Relaxed structures from a DFT study of interstitial O near the interface of SiO2 on the polar faces of 4H-SiC

They can include metastable forms and reference structures, such as a clean host or a free molecule. Learned potentials proposed many of the starting structures, and made any amorphous part.

A periodic cell (C91H8O64Si120, charge -1, net moment 1 μB), relaxed in r2SCAN:
283
Lattice="11.0972 0 0 -0.4268 11.089 0 -0.8096 0.6209 25.9901" pbc="T T T"
C 0.905 5.222 0.276
C 3.22 7.712 0.438
C 4.032 4.675 0.486
C 4.93 1.661 0.648
C 10.85 0.126 0.75
C 7.945 1.052 0.74
C 1.888 2.38 0.741
C 9.988 3.064 0.744
Si 2.603 5.939 0.679
C 6.168 6.887 0.664
C 8.283 9.042 0.693
C 2.326 10.573 0.715
C 7.016 3.917 0.783
C 9.229 6.078 0.809
C 0.19 8.3 0.763
C 5.308 9.836 0.778
Si 3.608 2.925 1.236
Si 0.612 3.612 1.288
Si 5.72 5.169 1.292
Si 7.885 7.323 1.336
Si 4.876 8.092 1.29
Si 1.909 8.809 1.288
Si 7.037 10.332 1.269
Si 1.465 0.665 1.361
Si 6.591 2.198 1.357
Si 8.74 4.346 1.382
Si -0.063 6.53 1.379
Si 10 9.496 1.364
Si 4.031 11.057 1.351
Si 9.631 1.383 1.472
O 1.726 6.379 2.012
C 1.476 0.673 3.245
C 6.594 2.162 3.242
C 3.628 2.895 3.168
C 0.636 3.649 3.209
C 5.752 5.123 3.199
C 7.868 7.331 3.225
C 4.877 8.072 3.196
C 1.922 8.806 3.206
C 10.006 9.527 3.25
C 7.041 10.323 3.188
C 4.04 11.034 3.234
C 9.607 1.403 3.312
C 8.743 4.357 3.259
C -0.278 6.578 3.299
C 2.862 5.784 3.724
Si 3.194 1.174 3.848
Si 5.313 3.401 3.849
Si 7.46 5.599 3.848
Si 1.506 7.028 3.798
Si 6.592 8.581 3.821
Si 6.173 0.436 3.855
Si 0.219 1.92 3.885
Si 8.303 2.643 3.883
Si 2.348 4.074 3.901
Si 10.45 4.869 3.882
Si 4.539 6.36 3.911
Si 9.577 7.803 3.88
Si 3.603 9.299 3.855
Si 0.634 10.019 3.862
Si 8.74 10.76 3.884
C 6.596 8.578 5.734
C 6.173 0.424 5.755
C 3.193 1.171 5.76
C 0.204 1.907 5.777
C 8.301 2.639 5.771
C 5.314 3.393 5.758
C 2.335 4.082 5.809
C 10.455 4.851 5.777
C 7.458 5.6 5.751
C 4.513 6.368 5.811
C 1.472 7.104 5.776
C 9.58 7.82 5.776
C 3.613 9.302 5.764
C 0.627 10.038 5.768
C 8.73 10.766 5.773
Si 1.484 0.674 6.391
Si 9.585 1.403 6.377
Si 6.59 2.146 6.378
Si 3.619 2.884 6.413
Si 0.634 3.625 6.406
Si 8.742 4.368 6.374
Si 5.754 5.118 6.393
Si 2.76 5.859 6.36
Si -0.209 6.594 6.374
Si 7.87 7.337 6.362
Si 4.902 8.087 6.399
Si 1.903 8.797 6.392
Si 10.016 9.538 6.391
Si 7.023 10.287 6.389
Si 4.041 11.023 6.388
C 7.864 7.339 8.248
C 1.483 0.679 8.294
C 9.584 1.399 8.261
C 6.588 2.133 8.27
C 3.624 2.885 8.312
C 0.64 3.631 8.285
C 8.735 4.362 8.262
C 5.739 5.112 8.275
C 2.764 5.849 8.289
C -0.216 6.587 8.264
C 4.894 8.081 8.294
C 1.912 8.811 8.295
C 10.016 9.544 8.287
C 7.02 10.288 8.292
C 4.041 11.028 8.296
Si 9.165 6.12 8.838
Si 7.882 0.924 8.918
Si 1.913 2.407 8.934
Si 10.04 3.113 8.866
Si 7.001 3.861 8.856
Si 4.036 4.617 8.927
Si 1.057 5.356 8.916
Si 6.169 6.839 8.903
Si 3.19 7.573 8.923
Si 0.202 8.307 8.906
Si 8.302 9.053 8.907
Si 5.315 9.796 8.935
Si 2.335 10.531 8.921
Si -0.658 11.273 8.91
Si 4.891 1.656 8.952
C 10.051 3.1 10.731
C 6.99 3.851 10.711
C 9.162 6.124 10.694
C 7.883 0.928 10.838
C 1.911 2.415 10.847
C 4.041 4.616 10.843
C 1.054 5.349 10.836
C 6.169 6.836 10.806
C 3.195 7.575 10.838
C 0.195 8.303 10.805
C 8.299 9.051 10.81
C 5.314 9.793 10.844
C 2.33 10.534 10.817
C -0.664 11.281 10.811
C 4.887 1.655 10.886
Si 8.735 4.36 11.124
Si 1.475 0.682 11.423
Si 5.774 5.098 11.407
Si -0.256 6.568 11.41
Si 7.885 7.305 11.404
Si 1.899 8.807 11.43
Si 10.017 9.549 11.409
Si 9.59 1.431 11.466
Si 6.611 2.167 11.467
Si 3.605 2.907 11.511
Si 0.606 3.628 11.469
Si 2.766 5.851 11.468
Si 4.903 8.067 11.476
Si 7.025 10.285 11.453
Si 4.024 11.005 11.491
C 8.741 4.344 12.85
C 1.478 0.683 13.285
C 5.817 5.085 13.293
C -0.283 6.54 13.318
C 7.903 7.277 13.306
C 1.879 8.803 13.31
C 10.018 9.565 13.284
C 7.024 10.284 13.346
C 6.622 2.179 13.407
C 0.567 3.631 13.429
C 2.784 5.864 13.38
C 4.92 8.06 13.426
C 4.019 10.985 13.415
C 9.586 1.457 13.452
C 3.585 2.925 13.48
Si 7.638 5.444 13.822
Si 8.358 2.884 13.906
Si 10.198 4.8 13.874
Si 4.554 6.304 13.942
Si 1.422 7.079 13.913
Si 9.598 7.821 13.867
Si 0.619 10.05 13.903
Si 8.731 10.783 13.95
Si 6.169 0.428 13.977
Si 3.165 1.152 13.978
Si 0.227 1.88 14.011
Si 5.349 3.416 13.982
Si 6.663 8.532 13.981
Si 3.557 9.222 14.045
Si 2.249 4.199 14.057
C 8.722 4.414 15.175
H 1.26 7.156 15.36
O 9.54 7.954 15.501
O 6.043 0.415 15.594
O 2.962 1.033 15.613
O 5.506 3.625 15.619
O 4.788 6.167 15.576
O 6.987 8.569 15.618
O 0.672 10.217 15.553
O 8.734 10.525 15.586
O 0.431 1.666 15.677
O 1.996 4.479 15.679
O 3.325 8.948 15.667
Si 8.485 9.013 16.149
Si 1.535 0.551 16.237
H 8.702 4.454 16.261
Si 5.182 4.917 16.54
H 10.393 1.736 17.103
Si 2.396 5.133 17.114
O 2.435 6.749 17.114
Si 3.077 8.243 17.12
Si 6.214 0.735 17.151
O 7.438 1.776 17.301
O 3.878 4.574 17.434
O 6.272 5.282 17.673
O 8.748 8.956 17.718
O 4.88 1.442 17.756
O 4.543 8.165 17.786
O 1.229 11.509 17.839
O 6.081 10.396 17.876
O 9.999 1.51 17.958
O 2.095 9.106 18.078
O 1.494 4.58 18.338
Si 8.588 2.135 18.38
O 8.706 3.757 18.515
Si 5.573 9.056 18.64
O 8.937 6.463 18.688
Si 8.384 7.97 18.942
Si 1.471 10.324 18.947
O 6.772 8.055 19.057
Si 4.551 2.204 19.153
O 2.991 2.596 19.276
Si 5.879 5.028 19.267
O 5.49 3.47 19.419
Si 8.695 5.06 19.48
O 0.045 10.014 19.628
Si 1.875 3.691 19.655
H 4.828 5.918 19.749
O 8.122 1.427 19.76
O 4.827 9.541 19.972
O 7.226 5.22 20.146
O 0.518 2.967 20.167
O 2.488 10.662 20.184
O 4.954 1.151 20.301
O 9.052 8.554 20.276
O 9.801 4.845 20.629
Si 4.045 10.751 20.68
Si 10.082 9.679 20.804
O 2.417 4.63 20.888
Si 8.638 1.142 21.263
Si -0.526 3.565 21.269
O 9.22 10.961 21.283
O 9.504 2.446 21.69
O 0.996 6.646 21.757
O -0.216 9.027 22.048
O 7.325 0.922 22.198
Si 1.62 5.21 22.189
O 4.524 10.64 22.219
O 0.393 4.159 22.477
Si 0.157 7.625 22.743
O 9.867 6.849 23.14
Si 5.608 11.51 23.073
O 2.51 5.465 23.517
O 5.18 1.546 23.816
O 8.584 4.449 24.006
O 1.173 7.928 23.981
O 3.989 8.283 24.144
O 4.197 3.726 24.223
O 2.35 10.213 24.172
O 9.692 2.063 24.296
Si 9.423 5.838 24.334
O 5.052 6.046 24.269
O 6.706 8.265 24.252
O 8.711 10.407 24.314
O 6.163 10.659 24.31
O -0.015 11.33 24.297
O 2.608 1.668 24.364
Si 3.697 5.182 24.596
Si 2.486 8.671 24.626
Si 4.083 2.232 24.758
Si 5.323 7.565 24.78
Si 7.333 9.686 24.835
Si 1.489 11.382 24.864
Si 9.616 11.672 24.878
Si 8.708 3.148 25.014
O -0.267 5.333 24.979
O 7.376 2.154 25.323
O 8.547 6.754 25.338
H 1.021 3.006 25.635
H 6.239 4.517 25.678
H -0.674 8.907 25.659
H 4.47 10.473 25.675

A periodic cell (C91H8O64Si120, charge -2), relaxed in r2SCAN:
283
Lattice="11.0972 0 0 -0.4268 11.089 0 -0.8096 0.6209 25.9901" pbc="T T T"
C 4.065 4.641 0.503
C 0.948 5.238 0.532
C 3.275 7.667 0.512
C 4.932 1.639 0.647
C 0.09 8.383 0.646
C 7.954 1.049 0.743
C 6.172 6.876 0.68
C 8.257 9.053 0.701
C 2.315 10.547 0.747
C 10.84 0.149 0.763
C 1.889 2.379 0.764
C 9.998 3.063 0.77
C 7.037 3.901 0.78
C 9.206 6.077 0.81
C 5.31 9.84 0.79
Si 3.624 2.917 1.23
Si 2.687 5.92 1.155
Si 6.592 2.188 1.345
Si 5.732 5.142 1.283
Si 7.873 7.323 1.333
Si 4.888 8.098 1.307
Si 1.858 8.71 1.316
Si 7.026 10.337 1.275
Si 1.471 0.654 1.37
Si 0.606 3.591 1.355
Si 8.745 4.343 1.387
Si -0.133 6.622 1.362
Si 9.968 9.531 1.358
Si 4.014 11.04 1.355
Si 9.629 1.389 1.488
O 1.505 7.006 1.929
C 6.598 2.153 3.238
C 3.633 2.876 3.167
C 5.761 5.111 3.195
C 2.869 5.746 3.234
C 7.863 7.33 3.227
C 4.873 8.07 3.212
C 7.036 10.319 3.197
C 4.047 11.04 3.242
C 1.466 0.687 3.259
C 9.603 1.398 3.329
C 0.627 3.631 3.252
C 8.736 4.346 3.265
C -0.319 6.56 3.318
C 1.918 8.894 3.273
C 10.001 9.529 3.254
Si 1.505 7.054 3.71
Si 3.191 1.171 3.844
Si 5.314 3.392 3.832
Si 2.369 4.108 3.836
Si 7.455 5.597 3.84
Si 4.48 6.324 3.841
Si 6.581 8.571 3.82
Si 6.171 0.435 3.85
Si 0.216 1.918 3.9
Si 8.298 2.638 3.881
Si 10.437 4.86 3.883
Si 9.57 7.802 3.88
Si 3.602 9.316 3.858
Si 0.626 10.044 3.878
Si 8.733 10.755 3.886
C 5.315 3.386 5.749
C 7.451 5.6 5.749
C 1.495 7.074 5.73
C 6.593 8.57 5.737
C 6.171 0.422 5.756
C 3.187 1.17 5.764
C 0.202 1.902 5.792
C 8.297 2.635 5.774
C 2.343 4.11 5.758
C 10.447 4.845 5.78
C 4.476 6.351 5.755
C 9.58 7.821 5.78
C 3.617 9.305 5.769
C 0.616 10.038 5.786
C 8.725 10.763 5.779
Si -0.201 6.587 6.343
Si 1.481 0.67 6.394
Si 9.582 1.401 6.375
Si 6.587 2.142 6.37
Si 3.614 2.891 6.384
Si 0.641 3.63 6.38
Si 8.736 4.366 6.366
Si 5.738 5.117 6.36
Si 2.758 5.855 6.354
Si 7.87 7.334 6.356
Si 4.891 8.071 6.37
Si 1.905 8.784 6.361
Si 10.011 9.537 6.393
Si 7.017 10.281 6.383
Si 4.038 11.023 6.383
C -0.212 6.586 8.248
C 7.863 7.336 8.246
C 1.481 0.676 8.299
C 9.58 1.396 8.262
C 6.584 2.131 8.267
C 3.619 2.887 8.296
C 0.645 3.63 8.271
C 8.732 4.361 8.259
C 5.733 5.113 8.256
C 2.763 5.844 8.283
C 4.891 8.069 8.279
C 1.909 8.802 8.28
C 10.012 9.541 8.292
C 7.017 10.284 8.291
C 4.038 11.025 8.294
Si 6.996 3.861 8.841
Si 9.167 6.119 8.824
Si 7.877 0.921 8.911
Si 4.886 1.654 8.938
Si 1.912 2.405 8.923
Si 10.041 3.111 8.851
Si 4.035 4.614 8.913
Si 1.055 5.354 8.902
Si 6.166 6.835 8.889
Si 3.188 7.569 8.909
Si 0.201 8.303 8.894
Si 8.299 9.049 8.901
Si 5.311 9.788 8.92
Si 2.332 10.524 8.909
Si -0.661 11.27 8.906
C 10.051 3.098 10.723
C 6.986 3.85 10.701
C 9.162 6.122 10.684
C 7.88 0.925 10.834
C 1.909 2.413 10.841
C 4.039 4.613 10.834
C 1.052 5.347 10.828
C 6.167 6.832 10.797
C 3.193 7.571 10.829
C 0.194 8.299 10.799
C 8.296 9.048 10.807
C 5.311 9.788 10.836
C 2.328 10.528 10.811
C -0.666 11.278 10.809
C 4.883 1.653 10.879
Si 8.733 4.358 11.11
Si 1.474 0.678 11.413
Si 5.771 5.095 11.395
Si -0.256 6.565 11.399
Si 7.883 7.302 11.393
Si 1.897 8.803 11.42
Si 10.014 9.546 11.4
Si 7.022 10.282 11.444
Si 9.588 1.428 11.455
Si 6.607 2.166 11.455
Si 3.603 2.904 11.502
Si 0.605 3.626 11.457
Si 2.765 5.847 11.456
Si 4.901 8.063 11.464
Si 4.022 11.001 11.48
C 8.739 4.342 12.838
C 1.476 0.679 13.278
C 5.815 5.082 13.284
C -0.285 6.537 13.311
C 7.901 7.274 13.298
C 1.878 8.799 13.303
C 10.016 9.561 13.278
C 7.021 10.281 13.34
C 9.584 1.455 13.446
C 6.62 2.178 13.398
C 0.565 3.628 13.422
C 2.783 5.861 13.372
C 4.918 8.057 13.418
C 4.019 10.983 13.411
C 3.583 2.922 13.476
Si 7.636 5.441 13.811
Si 8.356 2.882 13.894
Si 10.196 4.796 13.863
Si 4.553 6.301 13.932
Si 1.42 7.076 13.904
Si 9.596 7.817 13.859
Si 0.617 10.047 13.894
Si 8.729 10.78 13.942
Si 6.168 0.428 13.97
Si 3.163 1.149 13.972
Si 0.225 1.877 14.002
Si 5.347 3.414 13.972
Si 2.247 4.197 14.05
Si 6.661 8.529 13.973
Si 3.555 9.219 14.038
C 8.72 4.41 15.164
H 1.26 7.152 15.352
O 9.538 7.949 15.494
O 0.669 10.212 15.546
O 6.054 0.422 15.589
O 2.957 1.027 15.608
O 5.508 3.625 15.61
O 4.786 6.166 15.567
O 6.985 8.565 15.611
O 8.732 10.521 15.579
O 0.428 1.662 15.669
O 1.993 4.479 15.672
O 3.324 8.947 15.662
Si 8.483 9.008 16.143
Si 1.529 0.545 16.232
H 8.7 4.451 16.25
Si 5.182 4.916 16.531
Si 6.214 0.742 17.148
H 10.389 1.747 17.091
Si 2.394 5.131 17.108
O 2.437 6.748 17.106
Si 3.076 8.244 17.116
O 7.44 1.777 17.316
O 3.877 4.572 17.423
O 4.875 1.454 17.737
O 6.271 5.284 17.664
O 8.748 8.952 17.712
O 4.541 8.168 17.785
O 1.218 11.499 17.834
O 6.071 10.402 17.874
O 10.005 1.521 17.95
O 2.091 9.103 18.073
O 1.494 4.581 18.332
Si 8.596 2.138 18.391
O 8.708 3.761 18.521
Si 5.569 9.061 18.642
O 8.935 6.468 18.696
Si 8.385 7.976 18.946
Si 1.467 10.32 18.949
Si 4.545 2.208 19.139
O 6.771 8.062 19.053
O 2.984 2.597 19.263
Si 5.877 5.031 19.259
O 5.483 3.475 19.405
Si 8.697 5.063 19.49
O 0.049 10.002 19.641
Si 1.875 3.698 19.658
H 4.826 5.925 19.735
O 8.146 1.426 19.771
O 4.824 9.543 19.974
O 7.221 5.221 20.141
O 0.517 2.984 20.176
O 2.49 10.669 20.174
O 4.96 1.151 20.275
O 9.047 8.566 20.278
O 9.799 4.853 20.639
Si 4.045 10.759 20.68
Si 10.091 9.671 20.829
O 2.434 4.634 20.878
Si 8.654 1.144 21.282
Si -0.517 3.583 21.292
O 9.24 10.964 21.297
O 9.517 2.454 21.7
O 1.038 6.665 21.741
O -0.216 9.005 22.065
O 7.33 0.92 22.197
Si 1.655 5.23 22.191
O 4.516 10.664 22.216
O 0.416 4.185 22.482
Si 0.209 7.616 22.771
Si 5.608 11.521 23.081
O 9.96 6.794 23.189
O 2.545 5.489 23.503
O 5.201 1.573 23.815
O 8.742 4.436 24.036
O 1.205 7.904 24.006
O 4.137 3.708 24.213
O 4.005 8.246 24.155
O 9.744 2.051 24.301
O 5.071 6.011 24.298
O 6.716 8.252 24.274
O 2.37 10.148 24.259
O 8.683 10.428 24.311
O 6.141 10.642 24.3
O -0.008 11.279 24.319
O 2.618 1.603 24.358
Si 9.56 5.822 24.429
Si 3.687 5.175 24.635
Si 2.511 8.598 24.709
Si 4.069 2.217 24.76
Si 5.334 7.536 24.801
Si 7.32 9.687 24.846
Si 1.496 11.33 24.909
Si 9.63 11.655 24.896
Si 8.768 3.131 25.039
O -0.124 5.417 25.145
O 7.427 2.135 25.324
O 8.564 6.716 25.34
H -0.824 9.059 25.552
H 1.002 3.017 25.659
H 6.261 4.507 25.675
H 4.466 10.468 25.688

A periodic cell (C91H8O64Si120, charge +2), relaxed in r2SCAN:
283
Lattice="11.0972 0 0 -0.4268 11.089 0 -0.8096 0.6209 25.9901" pbc="T T T"
C 10.792 3.729 0.237
C 9.654 2.973 0.409
C 4.047 4.686 0.545
C 4.949 1.637 0.638
C 10.848 0.166 0.702
C 7.863 0.996 0.736
C 9.242 6.021 0.736
C 6.173 6.886 0.695
C 3.167 7.67 0.654
C 8.273 9.047 0.684
C 2.294 10.61 0.727
C 1.976 2.47 0.771
C 6.97 3.907 0.794
C 0.209 8.309 0.764
C 5.28 9.829 0.771
O 1.239 5.523 1.073
Si 3.715 2.923 1.27
Si 5.731 5.179 1.335
Si 2.904 5.974 1.317
Si 7.876 7.349 1.345
Si 4.894 8.12 1.348
Si 6.998 10.308 1.292
Si 1.455 0.721 1.365
Si 9.576 1.357 1.399
Si 6.571 2.176 1.39
Si 8.641 4.359 1.397
Si -0.19 6.643 1.422
Si 1.904 8.879 1.357
Si 9.984 9.538 1.351
Si 4.021 11.065 1.357
Si 0.97 3.821 1.501
C 1.482 0.718 3.235
C 9.612 1.448 3.245
C 3.656 2.936 3.183
C 8.765 4.372 3.237
C 5.755 5.151 3.22
C 2.83 5.902 3.202
C 7.902 7.346 3.22
C 4.903 8.11 3.226
C 1.918 8.85 3.231
C 10.018 9.565 3.227
C 7.043 10.339 3.191
C 4.041 11.066 3.233
C 6.601 2.183 3.254
C 0.668 3.688 3.27
C -0.206 6.615 3.253
Si 6.178 0.455 3.877
Si 3.204 1.211 3.87
Si 0.223 1.933 3.891
Si 8.31 2.656 3.892
Si 5.34 3.423 3.884
Si 2.417 4.176 3.892
Si 10.458 4.898 3.896
Si 7.463 5.63 3.869
Si 4.509 6.395 3.894
Si 1.525 7.124 3.876
Si 9.597 7.854 3.886
Si 6.615 8.604 3.853
Si 3.626 9.344 3.883
Si 0.632 10.073 3.881
Si 8.742 10.795 3.876
C 7.471 5.624 5.746
C 6.616 8.595 5.74
C 6.185 0.446 5.757
C 3.202 1.206 5.761
C 0.215 1.94 5.762
C 8.319 2.662 5.761
C 5.336 3.415 5.764
C 2.372 4.16 5.762
C 10.463 4.887 5.758
C 4.488 6.381 5.767
C 1.511 7.108 5.753
C 9.608 7.844 5.759
C 3.627 9.334 5.766
C 0.64 10.068 5.765
C 8.746 10.797 5.754
Si 1.497 0.706 6.408
Si 9.599 1.43 6.392
Si 6.608 2.165 6.397
Si 3.639 2.918 6.419
Si 0.657 3.662 6.394
Si 8.75 4.389 6.387
Si 5.759 5.142 6.396
Si 2.789 5.885 6.415
Si -0.199 6.615 6.388
Si 7.89 7.359 6.378
Si 4.911 8.106 6.404
Si 1.925 8.837 6.406
Si 10.03 9.571 6.403
Si 7.038 10.312 6.404
Si 4.054 11.056 6.41
C 7.884 7.359 8.243
C 1.495 0.703 8.289
C 9.598 1.42 8.255
C 6.604 2.153 8.268
C 3.634 2.913 8.301
C 0.662 3.657 8.261
C 8.752 4.383 8.252
C 5.751 5.14 8.263
C 2.779 5.873 8.295
C -0.195 6.61 8.251
C 4.909 8.097 8.283
C 1.924 8.827 8.284
C 10.029 9.566 8.279
C 7.037 10.309 8.288
C 4.053 11.05 8.295
Si 9.181 6.14 8.845
Si 7.896 0.944 8.933
Si 1.927 2.429 8.944
Si 10.058 3.133 8.868
Si 7.014 3.883 8.861
Si 4.055 4.637 8.944
Si 1.071 5.374 8.931
Si 6.186 6.86 8.914
Si 3.208 7.598 8.94
Si 0.214 8.33 8.916
Si 8.316 9.074 8.918
Si 5.33 9.815 8.943
Si 2.348 10.554 8.931
Si -0.646 11.295 8.922
Si 4.904 1.679 8.963
C 10.068 3.116 10.723
C 7.003 3.869 10.704
C 9.179 6.14 10.687
C 7.898 0.944 10.837
C 1.924 2.432 10.842
C 4.056 4.632 10.842
C 1.069 5.364 10.832
C 6.184 6.852 10.802
C 3.21 7.591 10.837
C 0.209 8.318 10.799
C 8.313 9.067 10.806
C 5.328 9.808 10.84
C 2.341 10.548 10.811
C -0.651 11.297 10.808
C 4.899 1.673 10.881
Si 8.75 4.375 11.128
Si 1.488 0.697 11.432
Si 5.79 5.113 11.416
Si -0.241 6.582 11.418
Si 7.9 7.321 11.412
Si 1.911 8.822 11.438
Si 10.029 9.565 11.416
Si 9.604 1.447 11.476
Si 6.625 2.183 11.475
Si 3.618 2.921 11.524
Si 0.62 3.643 11.48
Si 2.781 5.866 11.48
Si 4.919 8.082 11.489
Si 7.039 10.3 11.462
Si 4.035 11.019 11.498
C 8.755 4.354 12.85
C 1.491 0.693 13.286
C 5.832 5.095 13.293
C -0.27 6.55 13.314
C 7.917 7.287 13.303
C 1.891 8.812 13.306
C 10.03 9.576 13.281
C 7.037 10.294 13.347
C 6.636 2.189 13.403
C 0.58 3.641 13.429
C 2.798 5.874 13.383
C 4.935 8.069 13.428
C 4.029 10.994 13.412
C 9.6 1.468 13.451
C 3.598 2.933 13.481
Si 7.653 5.454 13.825
Si 8.371 2.895 13.909
Si 10.212 4.81 13.877
Si 1.434 7.089 13.919
Si 9.613 7.831 13.868
Si 0.631 10.059 13.905
Si 6.179 0.437 13.978
Si 3.176 1.158 13.992
Si 0.241 1.887 14.02
Si 5.363 3.424 13.986
Si 4.57 6.311 13.953
Si 6.679 8.541 13.989
Si 8.744 10.792 13.957
Si 2.262 4.206 14.065
Si 3.568 9.229 14.052
C 8.735 4.425 15.174
H 1.266 7.165 15.364
O 9.56 7.961 15.498
O 6.036 0.419 15.589
O 2.966 1.03 15.624
O 5.524 3.624 15.618
O 4.807 6.164 15.582
O 7.009 8.573 15.62
O 0.68 10.216 15.551
O 8.75 10.531 15.589
O 0.443 1.665 15.681
O 2.008 4.47 15.683
O 3.326 8.944 15.665
Si 8.508 9.017 16.156
Si 1.539 0.543 16.251
H 8.716 4.465 16.26
Si 5.199 4.91 16.549
Si 6.231 0.711 17.149
H 10.419 1.721 17.106
Si 2.412 5.12 17.12
O 2.44 6.733 17.105
Si 3.08 8.227 17.116
O 7.454 1.757 17.286
O 3.894 4.562 17.439
O 6.29 5.259 17.686
O 8.781 8.942 17.725
O 4.905 1.399 17.794
O 4.55 8.144 17.771
O 6.117 10.364 17.847
O 1.204 11.474 17.856
O 10.021 1.485 17.957
O 2.09 9.077 18.079
Si 8.605 2.102 18.363
O 1.52 4.565 18.355
O 8.721 3.72 18.53
Si 5.598 9.026 18.607
O 8.964 6.431 18.678
Si 8.401 7.936 18.927
O 6.79 8.019 19.03
Si 1.467 10.285 18.955
Si 4.584 2.174 19.182
O 3.023 2.575 19.302
Si 5.897 5.003 19.277
O 5.523 3.44 19.445
Si 8.708 5.035 19.471
O 8.138 1.366 19.738
Si 1.902 3.664 19.657
O 0.077 9.949 19.715
H 4.841 5.886 19.767
O 4.863 9.521 19.944
O 0.546 2.936 20.176
O 7.249 5.205 20.156
O 2.5 10.629 20.179
O 9.052 8.495 20.29
O 4.965 1.124 20.351
O 9.81 4.817 20.639
Si 4.054 10.704 20.652
Si 10.071 9.612 20.841
O 2.415 4.599 20.922
Si 8.647 1.092 21.233
Si -0.521 3.523 21.244
O 9.214 10.901 21.328
O 9.516 2.397 21.675
O 0.988 6.613 21.827
O 7.326 0.9 22.188
Si 1.601 5.155 22.204
O -0.317 8.932 22.156
O 4.518 10.537 22.209
O 0.362 4.116 22.504
Si 0.095 7.529 22.804
Si 5.577 11.476 22.997
O 9.839 6.641 23.181
O 2.445 5.407 23.58
O 5.108 1.541 23.667
O 8.183 4.341 23.803
O 9.339 1.943 24.216
Si 9.094 5.662 24.187
O 1.015 7.771 24.153
O 4.187 3.724 24.301
O 5.03 6.03 24.3
O 3.849 8.2 24.295
O 6.62 8.273 24.258
O 2.17 10.06 24.29
O 8.711 10.317 24.331
O 6.137 10.691 24.3
O -0.066 11.462 24.271
O 2.622 1.603 24.374
Si 3.659 5.184 24.621
Si 4.097 2.196 24.718
Si 8.232 2.988 24.759
Si 5.262 7.551 24.809
Si 2.331 8.527 24.768
Si 7.275 9.688 24.812
Si 9.537 11.656 24.82
Si 1.433 11.362 24.862
O -0.781 4.971 25.124
O 6.984 2.052 25.29
O 8.345 6.607 25.283
H 1.102 3.148 25.667
H 6.168 4.537 25.691
H -0.618 8.905 25.659
H 4.451 10.452 25.667
